1. surface reaction Ti(CH3CH(CH3)O)4(a) → Ti(CH3CH(CH3)O)3(a) + CH3CH(CH3)O(a) on Si-terminated C54-TiSi2(111) with a preadsorbed Cl density of 7.7 nm⁻², supercell area of 1.82 nm²: rev-vdW-DF2 (remark: the surface itself rearranges; the layer rearranges into a higher form than its reference, and a lower one may exist; may include a further rebuilding of the surface) Ti-O separation at the saddle point for the dissociating bond 2.58 angstrom, TS imaginary mode frequency with a frozen slab (absolute value) 58 cm⁻¹, transition-state net Bader charge of the adsorbate -0.51 e, zero-point vibrational energy correction to the forward reaction barrier 0.09 eV